Simulation summary

Q: What does harmonic transition-state theory on r2SCAN+rVV10//rev-vdW-DF2 give for the reaction Mo(CH2CHCH2)Cp(CO)2* → MoCp(CO)2* + CH2CHCH2* on Mo(110) precovered with 11.4 H per nm² (slab cell with a surface area of 1.75 nm²) (remark: the same calculation in rev-vdW-DF2 missed its lab check on clean surfaces' barriers; the path may rise further; only an estimate, as no saddle converged; may be too fast, as any rise to the separated fragments isn't counted)?
A: The log10(reaction probability per collision from the gas) at 300 °C, site blocking by the layer ignored is 0.0.

Q: What does harmonic transition-state theory on r2SCAN+rVV10//rev-vdW-DF2 give for scission of surface-bound RhCl(CO)2 into surface-bound RhCl(CO) and CO on Rh(111) predosed with Cl to 6.0 atoms/nm² (slab cell with a surface area of 1.01 nm²) (remark: the same calculation in rev-vdW-DF2 missed its lab check on clean surfaces' barriers; any barrier to entering the layer is left out; the slab's lower magnetic state isn't used; may be too fast, as any rise to the separated fragments isn't counted)?
A: The log10(reaction probability per collision from the gas) at 300 °C, site blocking by the layer ignored is 0.0.